{"compound": "ScTiPd2", "space_group": "P4/mmm", "method": "r2SCAN", "resistivity–mean free path product in the basal plane [10⁻¹⁶ Ω m²]": 7.538, "out-of-plane (c-axis) ρλ product [10⁻¹⁶ Ω m²]": 8.454}
{"compound": "LaCuSb", "space_group": "P-6m2", "method": "r2SCAN", "resistivity–mean free path product in the basal plane [10⁻¹⁶ Ω m²]": 18.50, "out-of-plane (c-axis) ρλ product [10⁻¹⁶ Ω m²]": 18.52}
{"compound": "Mo3Ru", "space_group": "P4/mmm", "method": "PBEsol", "resistivity–mean free path product in the basal plane [10⁻¹⁶ Ω m²]": 5.226, "out-of-plane (c-axis) ρλ product [10⁻¹⁶ Ω m²]": 6.206}
{"compound": "Li2Cu", "space_group": "I4/mmm", "method": "PBEsol", "resistivity–mean free path product in the basal plane [10⁻¹⁶ Ω m²]": 7.400, "out-of-plane (c-axis) ρλ product [10⁻¹⁶ Ω m²]": 10.79}
{"compound": "Ta3MoN2", "space_group": "P3m1", "method": "PBEsol", "resistivity–mean free path product in the basal plane [10⁻¹⁶ Ω m²]": 9.399, "out-of-plane (c-axis) ρλ product [10⁻¹⁶ Ω m²]": 9.967, "Poisson's ratio (Voigt–Reuss–Hill average)": 0.321, "polycrystalline P-wave velocity [km s⁻¹]": 5.561, "polycrystalline transverse sound velocity [km s⁻¹]": 2.857, "Debye temperature derived from elastic moduli [K]": 405.8}
{"compound": "Zn2Al3", "space_group": "R-3m", "method": "PBEsol", "resistivity–mean free path product in the basal plane [10⁻¹⁶ Ω m²]": 6.152, "out-of-plane (c-axis) ρλ product [10⁻¹⁶ Ω m²]": 6.296, "Poisson's ratio (Voigt–Reuss–Hill average)": 0.358, "polycrystalline P-wave velocity [km s⁻¹]": 5.141, "polycrystalline transverse sound velocity [km s⁻¹]": 2.417, "Debye temperature derived from elastic moduli [K]": 325.1}
{"compound": "CTiV", "space_group": "P-3m1", "system": "2 + 2 superlattice", "method": "PBEsol", "resistivity–mean free path product in the basal plane [10⁻¹⁶ Ω m²]": 13.27, "out-of-plane (c-axis) ρλ product [10⁻¹⁶ Ω m²]": 17.83, "Poisson's ratio (Voigt–Reuss–Hill average)": 0.276, "polycrystalline P-wave velocity [km s⁻¹]": 7.675, "polycrystalline transverse sound velocity [km s⁻¹]": 4.267, "Debye temperature derived from elastic moduli [K]": 624.5}
{"compound": "BaAgSn", "space_group": "P63/mmc", "method": "PBEsol", "resistivity–mean free path product in the basal plane [10⁻¹⁶ Ω m²]": 11.83, "out-of-plane (c-axis) ρλ product [10⁻¹⁶ Ω m²]": 30.64, "Poisson's ratio (Voigt–Reuss–Hill average)": 0.338, "polycrystalline P-wave velocity [km s⁻¹]": 3.058, "polycrystalline transverse sound velocity [km s⁻¹]": 1.511, "Debye temperature derived from elastic moduli [K]": 160.2}
{"compound": "Hf2InN", "space_group": "R-3m", "method": "r2SCAN", "resistivity–mean free path product in the basal plane [10⁻¹⁶ Ω m²]": 16.54, "out-of-plane (c-axis) ρλ product [10⁻¹⁶ Ω m²]": 16.97}
{"compound": "TiZn", "space_group": "P4/mmm", "method": "r2SCAN", "resistivity–mean free path product in the basal plane [10⁻¹⁶ Ω m²]": 7.853, "out-of-plane (c-axis) ρλ product [10⁻¹⁶ Ω m²]": 13.10}
{"compound": "TaMoSi2P2", "space_group": "P4mm", "method": "PBEsol", "resistivity–mean free path product in the basal plane [10⁻¹⁶ Ω m²]": 16.93, "out-of-plane (c-axis) ρλ product [10⁻¹⁶ Ω m²]": 20.78, "Poisson's ratio (Voigt–Reuss–Hill average)": 0.245, "polycrystalline P-wave velocity [km s⁻¹]": 6.846, "polycrystalline transverse sound velocity [km s⁻¹]": 3.980, "Debye temperature derived from elastic moduli [K]": 540.6}
{"compound": "La2ScCu", "space_group": "P4mm", "system": "on the lattice of La2ScAg", "method": "N12", "resistivity–mean free path product in the basal plane [10⁻¹⁶ Ω m²]": 11.85, "out-of-plane (c-axis) ρλ product [10⁻¹⁶ Ω m²]": 17.93}